Simulation summary

Calculations on the GeCl₂⁺ + H₂O + 2e⁻ channel in electron ionization of gas-phase GeCl₂(OH₂) with ωB97M-V//ωB97X-D3(BJ) (remark: not checked against measurements) yield a thermochemical threshold energy at 0 K of 10.68 eV.

Calculations on a Zn atom (bonded to 4 O; 3.55 Å from the defect) at an O vacancy holding one H (charge -1; as H on metal; the missing O was bonded to 3 Ga; nearest metals Ga at 1.8 Å, Ga at 1.9 Å, Ga at 2.3 Å, Zn at 3.1 Å and Zn at 3.2 Å) in amorphous Ga-Zn oxide (Ga:Zn = 1:1) with r²SCAN (remark: not checked against measurements; a learned potential made the glass; metals trap two of the electrons, and in HSE06 such forms are almost never as stable as charge +1; without the cell's charged background, about 0.2 eV higher per unit of positive charge; with the core hole its sign may differ) yield an initial-state Zn 1s binding-energy shift (relative to its element's mean in the defect-free film) of 0.14 eV and an initial-state Zn 1s binding-energy shift (relative to the same atom without the defect) of 0.05 eV.

Calculations on the gas-phase reaction W(NtBu)2(NH2)2 → W(NtBu)2(NH2) + NH2 with r2SCAN-D4//PBE0-D3(BJ) (remark: not checked against measurements) yield a bond dissociation enthalpy at 298 K of 387.6 kJ/mol.

With RPBE, we obtain for Sr2N (R-3m) (remark: without dispersion, so weakly bound layers or chains may lie too far apart) a lattice constant a (hexagonal axes) of 3.902 Å and a lattice constant c (hexagonal axes) of 21.243 Å.